crystal	space group	system	theory	result
ScBa2NbO6	P4/mmm, tetragonal	+4.5% biaxial strain in the (001) plane, other dimensions held	PBEsol	mean nearest-neighbour distance 2.224 angstrom; min. Nb–1NN distance 1.929 angstrom; longest Nb–X distance (X = first-shell neighbor) 2.142 angstrom
MoWS4	-	sheet	PBE	mean nearest-neighbour distance 2.414 angstrom; separation of the outermost nuclei along the surface normal 3.135 angstrom; a-axis lattice constant 3.185 angstrom; cell parameter along the b axis 5.518 angstrom; average of the 6 shortest interatomic distances from the W site 2.416 angstrom
SnGe6Pb	Pm, monoclinic	+2% biaxial strain in the (100) plane, other dimensions held	PBE	mean nearest-neighbour distance 2.587 angstrom; min. Pb–1NN distance 2.728 angstrom; longest Pb–X distance (X = first-shell neighbor) 2.798 angstrom
Sn5Se4Te	I-4m2, tetragonal	on the lattice of Pb5Se4Te	PBEsol	mean nearest-neighbour distance 2.953 angstrom; average of the 4 shortest interatomic distances from the Sn site 2.974 angstrom
Co2CuAl2	R-3m, rhombohedral	-3.6% biaxial strain in the (0001) plane, other dimensions held	PBE	mean nearest-neighbour distance 2.443 angstrom; longest Co–X distance (X = first-shell neighbor) 2.588 angstrom
HfNb2N3	P-3m1, trigonal	on the lattice of TiNb2N3	PBE	mean nearest-neighbour distance 2.177 angstrom; average of the 6 shortest interatomic distances from the Hf site 2.190 angstrom
NbMoS2Se2	P-6m2, hexagonal	+3% biaxial strain in the (0001) plane, other dimensions held	PBE+D3(BJ)	mean nearest-neighbour distance 2.519 angstrom; min. S–1NN distance 2.488 angstrom; longest S–X distance (X = first-shell neighbor) 2.488 angstrom
TaV2CN2	Amm2	on the lattice of TaW2CN2	PBE	mean nearest-neighbour distance 2.203 angstrom; average of the 6 shortest interatomic distances from the V site 2.203 angstrom
AuCu3Sn4	P2/m, monoclinic	+1.6% biaxial strain in the (001) plane, other dimensions held	PBE	mean nearest-neighbour distance 2.700 angstrom; min. Au–1NN distance 2.653 angstrom; longest Au–X distance (X = first-shell neighbor) 2.890 angstrom
Li2SrNb2O7	Cmcm, orthorhombic	-1.5% uniaxial strain along [010], other dimensions held	PBEsol	mean nearest-neighbour distance 1.992 angstrom; min. Nb–1NN distance 1.859 angstrom; longest Nb–X distance (X = first-shell neighbor) 2.100 angstrom
Sn5CdO6	Pmm2	+1% biaxial strain in the (001) plane, other dimensions held	PBE+D3(BJ)	mean nearest-neighbour distance 2.206 angstrom; min. Cd–1NN distance 2.238 angstrom; longest Cd–X distance (X = first-shell neighbor) 2.349 angstrom
Li2TaNbO6	R-3, rhombohedral	+2.4% biaxial strain in the (0001) plane, other dimensions held	PBEsol	mean nearest-neighbour distance 2.013 angstrom; min. Nb–1NN distance 1.994 angstrom; longest Nb–X distance (X = first-shell neighbor) 1.994 angstrom
GeSb2Te4	R-3m	+1% biaxial strain in the (0001) plane, other dimensions held	PBEsol	mean nearest-neighbour distance 2.998 angstrom; min. Te–1NN distance 2.954 angstrom; longest Te–X distance (X = first-shell neighbor) 3.266 angstrom
SbSBr	Pnma, orthorhombic	+2% biaxial strain in the (010) plane, other dimensions held	PBE+D3(BJ)	mean nearest-neighbour distance 2.655 angstrom; min. Sb–1NN distance 2.511 angstrom; longest Sb–X distance (X = first-shell neighbor) 2.941 angstrom
Cs2BaSnI6	P4/m, tetragonal	on the lattice of Cs2PbSnI6	PBEsol	mean nearest-neighbour distance 3.231 angstrom; average of the 6 shortest interatomic distances from the Ba site 3.250 angstrom
CdSc2O4	Fd-3m, cubic	on the lattice of CdGa2O4	PBEsol	mean nearest-neighbour distance 2.049 angstrom; average of the 6 shortest interatomic distances from the Sc site 2.043 angstrom